Simulation summary

TiN(111) with NH adsorbed at 100% of the lattice positions that the next N atoms would occupy, B atom (in BCl2; bonded to 2 Cl, and to N of the surface) of the adsorbed product of the step N-H* + BCl3 → N-BCl2* + HCl, surface concentration Γ = 1.08 nm⁻² by r²SCAN+rVV10 (remark: an idealized termination; the product may have lower forms) => r(B-Cl) 1.82 angstrom, adsorbate–surface B–N bond length 1.37 angstrom, z − z(top heavy atom of the adsorbate-free surface) 1.5 angstrom